gas-phase reaction Ir(hfac)(CO)2 → Ir(CF3)(CO)2 + CF3C(O)CHCO, hfac: hexafluoroacetylacetonate
functional: rev-vdW-DF2//PBE0-D3(BJ)
remark: the same calculation in ωB97M-V missed its lab check on main-group barriers; the saddle lies below the separated products; a bond opens before this saddle, over an unknown barrier
activation enthalpy at 298 K (one step): 220.6 kJ/mol

shorted thin-film capacitor of wurtzite-structured Al$_{0.67}$Sc$_{0.33}$N(0001) with Ti-terminated TiN(111) as top and bottom electrodes, 8 cation planes thick, ordered alloy with zigzag chains of the rarer cation, rock-salt TiN strained to fit the film, abrupt single-domain model, with 1 N added for each outermost cation at its top interface, polarized away from the top interface, at the interface that the polarization points away from
functional: r2SCAN+rVV10
remark: not checked against measurements; the electrode is strained by up to 5.6%; an electrode reconstructed
areal density of contacts from the film's N to the electrode's Ti: 50.6 per nm²
shortest length of contacts from the film's N to the electrode's Ti: 1.88 Å
mean length of contacts from the film's N to the electrode's Ti: 2.08 Å
areal density of contacts from the film's Al to the electrode's Ti: 7.2 per nm²
shortest length of contacts from the film's Al to the electrode's Ti: 2.60 Å
mean length of contacts from the film's Al to the electrode's Ti: 2.78 Å

Ti$_3$AlC(001)/m-HfO$_2$(001)/Ti$_3$AlC(001) stack, mean line of the regular Al atoms inside the electrode in a stack
functional: r2SCAN ΔSCF
remark: one small model of the interface
core-level Al 2p binding energy (from the Fermi level, calibrated to one measured line): 72.07 eV

gaseous AlCl(OtBu), name: (tert-butoxo)chloroaluminium
functional: ωB97X-D3(BJ)
Hirshfeld charge on the Al atom: 0.44 e
Hirshfeld charge on the Cl atom: -0.23 e
Hirshfeld charge on the tert-butoxo ligand: -0.22 e
Hirshfeld spin population on the Al atom: 0.84
Hirshfeld spin population on the Cl atom: 0.11
Hirshfeld spin population on the tert-butoxo ligand: 0.06

calcium-doped HfO$_2$, monoclinic P21/c polymorph, 3.12% cation-site substitution, 1.56% of O sites vacant as compensation, lattice-matched to the polar phase's (111) plane under -2% biaxial strain, own minimum-energy orientation, cation disorder from a single Hf$_{31}$CaO$_{63}$ SQS
functional: r2SCAN+rVV10
remark: not checked against measurements; the monoclinic phase is strongly distorted
mean static permittivity (at fixed strain): 20.4
static permittivity normal to the film (at fixed strain, with its long axis at about 55° to the film's normal, its twofold axis at about 55° to the film's normal and the normal within its acute angle): 19.7
mean optical permittivity: 4.52
lowest principal static permittivity (at fixed strain): 15.0
middle principal static permittivity (at fixed strain): 19.9
highest principal static permittivity (at fixed strain): 26.4

gaseous SnFBr3, name: tribromofluorotin
functional: ωB97M-V//ωB97X-D3(BJ)
change in the cation's energy on relaxing from the neutral's geometry: -0.74 eV
change in the anion's energy on relaxing from the neutral's geometry: -1.10 eV

InGaZnO$_4$ in the amorphous state, O atom (bonded to 2 In, 1 Ga and 1 Zn; 3.85 Å from the defect) at interstitial H (charge -1; as H on metal; nearest metals In at 1.9 Å, Zn at 2.1 Å, Ga at 2.1 Å, Zn at 2.3 Å and In at 3.1 Å)
functional: r2SCAN
remark: such values missed their lab check; a learned potential made the glass; usually not the lowest form at this charge
quadrupole coupling C_Q of ¹⁷O: -3.29 MHz
field-gradient asymmetry η: 0.46

amorphous ternary oxide containing gallium and zinc in a mole ratio of 1 to 1, O atom (neighbours Ga at 1.83 Å (which has 4 O), Zn at 1.93 Å (4 O), Zn at 1.97 Å (5 O)), no defects, quench #1
functional: r2SCAN ΔSCF
remark: not checked against measurements; a learned potential made the glass
core-level O 1s binding-energy shift (relative to its element's mean in the defect-free film): -0.32 eV

the aqueous oxidation of the Si-C bond of SiF3-CH3 (a cluster model of a low-k organosilicate) by H2O2, 3 further explicit waters, etchant at 1 mol/L, multistep oxidation
functional: ωB97M-V/SMD//B3LYP-D4
remark: this method missed its lab check; in ωB97M-V/SMD it lies below a neighboring minimum, so is no barrier from that side
Gibbs energy of the first transition state relative to the separated reactants (Si-O forms and H transfer, 25 °C): 51.3 kJ/mol

interstitially dissolved H at the [001] symmetric tilt Σ5 (310) boundary in CsCl-type NiAl, minimum-energy interstitial configuration, one solute per 0.78 nm²
functional: r2SCAN
remark: not checked against measurements
segregation energy from an interstitial site in bulk NiAl (negative if bound): -0.80 eV

Ru(0001), with a full layer of H in fcc hollows, Hf atom (bonded to 4 N, and to 2 Ru of the surface) of intact adsorbed Hf(NMe2)4, coverage 0.99 per nm²
functional: r2SCAN ΔSCF on r2SCAN+rVV10 geometries
remark: its lab check passed, but had no case like this; partly dissociated, with a bond stretched by over 18%; its calibration, in a metal, may not carry over; a bond of the surface opens; less sure for a transition metal in a compound
core-level Hf 4f7/2 binding energy (from the Fermi level, calibrated to one measured line): 15.45 eV

Mo(C6H6)(CO)3(ads) → Mo(CO)3(ads) + C6H6(ads) on Mo(110)
functional: RPBE//rev-vdW-DF2
remark: this method puts whole depositions too far uphill
reaction energy (each species adsorbed separately): -0.46 eV

CH$_2$N_ad → CH$_2$_ad + N_ad on PtSi (011) (Si-terminated, axes b < a < c)
functional: harmonic transition-state theory on RPBE//rev-vdW-DF2
remark: the surface itself rearranges; a much lower path may exist
log10 of the forward rate constant in s⁻¹ (200 °C): -13.2
log10 of the forward rate constant in s⁻¹ (300 °C): -8.7
log10 of the forward rate constant in s⁻¹ (400 °C): -5.6

zinc-blende Ge$_{0.5}$Si$_{0.5}$, magnesium atom occupying a germanium lattice site (Mg$_{\mathrm{Ge}}$), ordered host, defect in charge state -2, excluding free-carrier scattering
functional: r2SCAN + T-matrix and Boltzmann transport
remark: this method missed its lab check on dopants that give free carriers; the change in the bonds probably reaches beyond the atoms calculated; the real, disordered material conducts heat much less well
threshold defect concentration (lowering the lattice thermal conductivity at 300 K by 10%): 4.3e+18 cm⁻³
threshold defect concentration (lowering the lattice thermal conductivity at 300 K by 50%): 5.9e+19 cm⁻³

C [No. 227], C knock-on, single 42.8 eV recoil along [-1 -0.32 -0.49] in a 184-atom cell at 0 K, 4-fold C coordination, launched 54° from the vector to a bonded neighbour, initial line of flight passing 0.4 Å from the C atom 2.9 Å ahead
functional: HSE06 on r2SCAN geometries
remark: not checked against measurements
potential energy over the perfect crystal's (at the trajectory's highest frame): 36.50 eV

P42/nmc tetragonal ZrO$_2$ containing 6.25% scandium and 3.12% molybdenum on the metal sites, zero stress, one Zr$_{29}$Sc$_2$MoO$_{64}$ special quasirandom structure (SQS)
functional: r2SCAN
remark: the same calculation in r2SCAN+rVV10 missed its lab check
mean static permittivity (at fixed strain): 47.8
lowest principal static permittivity (at fixed strain): 19.5
middle principal static permittivity (at fixed strain): 60.9
highest principal static permittivity (at fixed strain): 63.1